{"compound": "bond scission of adsorbed CH3CNHCH3 that gives CH3CNHCH2* and H* on rhodium (111)", "method": "rev-vdW-DF2", "TS C···H distance (bond cleavage) [Å]": 1.46, "absolute value of the transition-state imaginary frequency, frozen slab [cm-1]": 935, "net adsorbate charge at the transition state from Bader analysis [e]": -0.11, "ZPVE correction to the forward barrier height [eV]": -0.17}
{"compound": "reaction Ru(dmpd)* → Ru(CH3C(CH2)CC(CH2)CH3)* + H* on Ru(10-11)", "system": "dmpd: 2,4-dimethylpentadienyl", "method": "rev-vdW-DF2", "TS C···H distance (bond cleavage) [Å]": 1.69, "absolute value of the transition-state imaginary frequency, frozen slab [cm-1]": 809, "net adsorbate charge at the transition state from Bader analysis [e]": -0.55, "ZPVE correction to the forward barrier height [eV]": -0.19}
{"compound": "Mo(111): cyclo[CCH(O)CHCHCHCH]* → cyclo[CCH(O)CCHCHCH]* + H*", "method": "rev-vdW-DF2", "TS C···H distance (bond cleavage) [Å]": 1.56, "absolute value of the transition-state imaginary frequency, frozen slab [cm-1]": 1135, "net adsorbate charge at the transition state from Bader analysis [e]": -2.01, "ZPVE correction to the forward barrier height [eV]": -0.14}
{"compound": "surface reaction CH2C(N)CHO(ads) + O(ads) → CH2C(N)CO(ads) + OH(ads) on Cu(111)", "method": "rev-vdW-DF2", "TS C···H distance (bond cleavage) [Å]": 1.43, "TS H···O distance (bond formation) [Å]": 1.17, "absolute value of the transition-state imaginary frequency, frozen slab [cm-1]": 1080, "net adsorbate charge at the transition state from Bader analysis [e]": -1.49, "ZPVE correction to the forward barrier height [eV]": -0.25}
{"compound": "the reaction cyclo[CH2CH2CH2CH2CH2CH2]* → cyclo[CH2CH2CH2CH2CH2CH]* + H* on Ir(111)", "method": "rev-vdW-DF2", "TS C···H distance (bond cleavage) [Å]": 1.60, "absolute value of the transition-state imaginary frequency, frozen slab [cm-1]": 795, "net adsorbate charge at the transition state from Bader analysis [e]": 0.11, "ZPVE correction to the forward barrier height [eV]": -0.10}
{"compound": "H loss from cyclo[CH2CH2CH2CHCH]* to the surface, giving cyclo[CH2CH2CHCHCH]* + H*, on Ni/Si-terminated NiSi(111)", "method": "rev-vdW-DF2", "TS C···H distance (bond cleavage) [Å]": 1.46, "absolute value of the transition-state imaginary frequency, frozen slab [cm-1]": 799, "net adsorbate charge at the transition state from Bader analysis [e]": -0.77, "ZPVE correction to the forward barrier height [eV]": -0.19}
{"compound": "reaction Zr(Cp)* → Zr(cyclo[CCHCHCHCH])* + H* on Si-terminated ZrSi2(021) (axes c < a < b)", "method": "rev-vdW-DF2", "TS C···H distance (bond cleavage) [Å]": 2.03, "absolute value of the transition-state imaginary frequency, frozen slab [cm-1]": 148, "net adsorbate charge at the transition state from Bader analysis [e]": -0.12, "ZPVE correction to the forward barrier height [eV]": -0.15}
{"compound": "HCO(ads) → CO(ads) + H(ads) on Si-terminated tetragonal MoSi2(112)", "method": "rev-vdW-DF2", "TS C···H distance (bond cleavage) [Å]": 1.51, "absolute value of the transition-state imaginary frequency, frozen slab [cm-1]": 579, "net adsorbate charge at the transition state from Bader analysis [e]": -0.76, "ZPVE correction to the forward barrier height [eV]": -0.17}